r2SCAN predicts that α-cadmium metaphosphate has an average Bader volume of Cd of 15.0 Å^3, an average Bader volume of P of 2.9 Å^3 and an average Bader volume of O of 15.8 Å^3.
r2SCAN+rVV10 predicts that Cs2LiAsBr6 [Fm-3m] has an EFG Vzz (Cs) of 0.00 ×10²¹ V/m², an EFG Vzz (Li) of 0.00 ×10²¹ V/m², an EFG Vzz (As) of 0.00 ×10²¹ V/m², an EFG Vzz (Br) of 32.7 ×10²¹ V/m², an EFG asymmetry parameter η at the Br site of 0.00 and a magnitude of the Br quadrupole coupling constant of 244 MHz.
r2SCAN predicts that Ca2RuZn6 [P-3m1] has an EFG Vzz (Ca) of 1.67 ×10²¹ V/m², an EFG asymmetry parameter η at the Ca site of 0.00, a magnitude of the Ca quadrupole coupling constant of 1.65 MHz, a highest ν_NQR(Ca) of 0.353 MHz, an EFG Vzz (Ru) of 1.15 ×10²¹ V/m² and an EFG asymmetry parameter η at the Ru site of 0.00.
HSE06 predicts that Sr2V(BO3)2 [R-3m] has a calculated minimum direct energy gap of 3.15 eV.
r2SCAN predicts that Sr2Al3Si [Pmm2] has a rigidity modulus of 39.7 GPa, a tensile modulus of 93.8 GPa, a ν of 0.18, a mass per unit volume of 2.95 g/cm^3, a B of 46.7 GPa and an elastic anisotropy index Aᵁ of 0.42.
r2SCAN gives Mg2Au3Sn [P4/mmm] a number of electrons in occupied 5d states per Au atom of 9.8, a centre of gravity of the occupied Au 5d states with respect to the Fermi energy of -5.08 eV, a number of electrons in occupied 5s states per Sn atom of 1.8, a centre of gravity of the occupied Sn 5s states with respect to the Fermi energy of -6.93 eV, a number of electrons in occupied 5p states per Sn atom of 2.9 and a centre of gravity of the occupied Sn 5p states with respect to the Fermi energy of -3.80 eV.
HSE06 predicts that K3MoF7 [Cm] has a calculated bandgap energy of 3.88 eV.
r2SCAN+rVV10 predicts that Th4GeAsS2 [P2/m] has an average Bader volume of Th of 23.6 Å^3, an average Bader volume of Ge of 29.6 Å^3, an average Bader volume of As of 29.5 Å^3 and an average Bader volume of S of 24.8 Å^3.